Simulation summary

Y3NiLi2Al3 (P-62m)
functional: MACE-MPA-0 (machine-learned potential)
remark: without LO-TO splitting
highest Γ-point phonon frequency: 356 1/cm

CsKGaInCl6 (#146)
functional: r²SCAN
formation energy from the elements: -1.64 eV atom⁻¹